## Ba4ZrSnO8 (C2/m)
PBEsol results
remark: doubtful: it includes the strain energy of another functional's geometry
formation energy per atom: -2.81 eV/atom

## orthorhombic PbHgSTe (Pmm2)
SCAN results
remark: doubtful: it includes the strain energy of another functional's geometry
formation energy per atom: -0.22 eV/atom

## rhombohedral Cd₂GeSiO₆ (R3)
PBEsol results
formation energy per atom: -1.80 eV/atom

## CoCuTe4 (P21/c)
r2SCAN results
remark: doubtful: it includes the strain energy of another functional's geometry
formation energy per atom: -0.08 eV/atom

## tetragonal V₁₃Ni₃ (P4/mmm)
LDA results
remark: doubtful: it includes the strain energy of another functional's geometry
formation energy per atom: -0.07 eV/atom

## rhombohedral PbSnCTe (R3m)
rev-vdW-DF2 results
formation energy per atom: 0.49 eV/atom

## tetragonal IrPdGe (P4/nmm)
r2SCAN results
formation energy per atom: -0.26 eV/atom

## trigonal SnGeO₄ (P3̄m1)
MACE-MPA-0 (machine-learned potential) results
remark: doubtful: it includes the strain energy of another functional's geometry
formation energy per atom: -1.56 eV/atom

## tetragonal Fe₄Co₃Ni (P4/mmm)
PBE results
formation energy per atom: -0.02 eV/atom

## tetragonal CoCu (P4/nmm)
optB88-vdW results
remark: doubtful: it includes the strain energy of another functional's geometry
formation energy per atom: 0.09 eV/atom

## monoclinic In₄PAs₂Sb (Pm)
LDA results
formation energy per atom: -0.16 eV/atom

## tetragonal MoW (P4/mmm)
PBE results
formation energy per atom: 0.36 eV/atom